With optB86b-vdW, we obtain for a substitutional indium impurity at the silver site (InAg) in NaAg2 [#191] (1 out of 18) an average DOS within approximately ±0.4 eV of the Fermi level of 0.270 states/eV per atom.

With DFT (PBEsol), we obtain for AlCu [#123] an average DOS within approximately ±0.4 eV of the Fermi level of 0.302 states/eV per atom.